Simulation summary

At the MPB, on r2SCAN+rVV10 with the gap of HSE06 level, SrMg$_2$Ga$_2$N$_4$ (Cm) shows a smallest centre-to-centre separation of a waveguide pair at λ = 1310 nm of 1651 nm. According to MPB, on r2SCAN with the gap of HSE06, AgZn2AlSe4 (I-42m) has a smallest centre-to-centre separation of a waveguide pair at λ = 1310 nm of 1416 nm. At the MPB, on r2SCAN with the gap of HSE06 level, Zn4O3S (I-42m) shows a smallest centre-to-centre separation of a waveguide pair at λ = 1310 nm of 1887 nm. According to MPB, on r2SCAN+rVV10 with the gap of HSE06, Mg4TeSe2S (R-3m) has a smallest centre-to-centre separation of a waveguide pair at λ = 1310 nm of 1365 nm. According to MPB, on r2SCAN, AcAgSe$_2$ (P2$_1$/c) (gap: own, wavelength: 1310, height: 262) has a smallest centre-to-centre separation of a waveguide pair at λ = 1310 nm of 1106 nm. According to MPB, on r2SCAN with the gap of HSE06, Cu$_2$SiS$_3$ (Cmc2$_1$) has a smallest centre-to-centre separation of a waveguide pair at λ = 1310 nm of 1218 nm. At the MPB, on r2SCAN+rVV10 with the gap of HSE06 level, Cu2MgSiTe4 (I-42m, No. 121) shows a smallest centre-to-centre separation of a waveguide pair at λ = 1310 nm of 1025 nm. According to MPB, on r2SCAN with the gap of HSE06, CuMg$_2$InSe$_4$ (Pmn2$_1$) has a smallest centre-to-centre separation of a waveguide pair at λ = 1310 nm of 1475 nm.